Calculated properties

At the MACE-MPA-0+D3(BJ) (machine-learned potential) level, a Ge-for-In substitution (Ge_In) (next to 2 As and 2 Sb) in In2Ga3AlSbAs5 in Cm (substitution level 1/6) shows a substitutional energy of 0.31 eV.
According to r2SCAN+rVV10, akimotoite (magnesium metasilicate) in R-3 (remark: doubtful) has an orientationally averaged effective hole mass (harmonic average) of 2.257 mₑ.
According to PET-OMAD-S (machine-learned potential), KNa3In4Te8 in P422 has a polycrystalline shear wave velocity of 1.325 km/s and a Debye temperature (elastic) of 140.7 K.
According to rev-vdW-DF2, a sheet of CdTeMoO6 in P-421m (1 layer) has a me* of 1.09 mₑ.
At the DFT (PBEsol) level, Ta2NbGe6 in C222 shows a density of electronic states g(E) within roughly 0.4 eV on either side of the Fermi level of 0.336 states/eV per atom.
At the DFT (PBE) level, Ca10ZnCdO12 in C2/m shows an atomic volume of 13.8 Å³ per atom.
According to DFT-LDA, a (11-20)-oriented slab of InGaNAs (~7 Å thick, indexed on the ordered crystal's axes, outermost As replaced by P) has an ionization energy of 4.85 eV.
At the DFT (PBEsol) level, the (010) facet of CoNiGeSi in Pmc21 (t_film = 11.6 Å) shows a density of electronic states g(E) within roughly 0.2 eV on either side of the Fermi level of 0.364 states/eV per atom.
At the DFT (r2SCAN) level, Hf3CN2 in P-3m1 shows a density of electronic states g(E) within roughly 0.4 eV on either side of the Fermi level of 0.249 states/eV per atom.
At the DFT (PBEsol) level, In2Ga3P2As3 in Cm shows a me* of 0.03 mₑ.
According to DFT (PBE), SnGe2O6 in C2 (remark: doubtful) has a unit-cell edge length a of 7.374 Å and a mean nearest-neighbour (NN) distance of germanium for a coordination number of 4 of 1.777 Å.
According to hybrid DFT (HSE06), the (100) facet of Cd3S2Se in Imm2 (t_film = 8.4 Å) has an electron affinity χ of 3.97 eV.
According to DFT (r2SCAN), a Sb-for-Ge substitution (Sb_Ge) in GeCS4 in I-4 (substitution level 1/5) has a substitutional energy of 1.56 eV.
At the DFT (PBEsol) level, the (11-20) facet of BaSrF2I2 in R-3m (t_film = 4.3 Å) shows a ⟨dNN⟩ of 2.810 Å, a film thickness (nucleus to nucleus) of 2.499 Å and a minimum interatomic distance of 2.322 Å.
At the r2SCAN+D3(BJ) level, an As-for-Se substitution (As_Se) (3-fold site) in BiSbSeTe2 in Cm (substitution level 1/6) (remark: doubtful: the moment doesn't fit the electron count, so bands are partly filled on this k-mesh) shows a net μ_spin per cell of 0.555 Bohr magnetons and a highest spin magnetic moment among all atomic sites of 0.048 Bohr magnetons.
According to r2SCAN+rVV10, the (010) facet of MgCdZn2O4 in Amm2 (t_film = 7.9 Å) (remark: doubtful: it includes the strain energy of another functional's geometry) has a surface energy σ of 2.78 J/m².